Simulation summary

- As2 Mg4 O1 [No. 139]: r²SCAN+rVV10 theoretical density 3.82 g cm⁻³, decomposition energy (negative if stable) 75 meV per atom, E_coh 3.67 eV per atom
- Ta2O5 [Pnma]: DFT-r2SCAN theoretical density 5.87 g cm⁻³, decomposition energy (negative if stable) 68 meV per atom, E_coh 7.32 eV per atom; vs measured: Ta2O5 (phase not stated): density 8.2 g/cm³ (printed as specific gravity); Ta2O5 (rhombic): cohesive energy 7.1745 eV per atom (0 K)
- Rb2PaTaO6 [Imma]: DFT-r2SCAN theoretical density 6.54 g cm⁻³, decomposition energy (negative if stable) 52 meV per atom, E_coh 6.34 eV per atom
- Bi2 O1 Sr4 [No. 139]: DFT-r2SCAN theoretical density 5.88 g cm⁻³, decomposition energy (negative if stable) -65 meV per atom, E_coh 3.79 eV per atom
- Cd3 Na1 O4 [No. 65]: DFT-r2SCAN theoretical density 6.92 g cm⁻³, decomposition energy (negative if stable) 47 meV per atom, E_coh 3.15 eV per atom, total DOS at the Fermi energy 0.51 per eV per atom
- La2GaN3 [C2/c]: r²SCAN+rVV10 theoretical density 6.99 g cm⁻³, decomposition energy (negative if stable) -33 meV per atom, E_coh 5.65 eV per atom; vs measured: La2GaN3 (phase not stated): density 6.97 g/cm³ (167 K, calculated from X-ray cell)
- Hf2 Sb1 Se1 Si2 [No. 129]: DFT-r2SCAN theoretical density 8.97 g cm⁻³, decomposition energy (negative if stable) 28 meV per atom, E_coh 5.33 eV per atom, total DOS at the Fermi energy 0.25 per eV per atom
- Ca2 Gd3 O13 Si3 [No. 176]: DFT-r2SCAN theoretical density 5.23 g cm⁻³, decomposition energy (negative if stable) 43 meV per atom, E_coh 6.55 eV per atom